Calculated properties

Formula & Symmetry & Method & Remark & Energy relative to the P42/mnm phase [meV/atom] \\
\hline
S$_{2}$V & Pbcn & r²SCAN & doubtful: it includes the strain energy of another functional's geometry & -45.96 \\
OZn & - & MACE-MPA-0 (machine-learned potential) & - & -29.45 \\
B1 BeO & - & MACE-MPA-0 (machine-learned potential) & - & 497.2 \\
face-centered cubic Ta & - & PET-OMAD-S (machine-learned potential) & - & 232.4 \\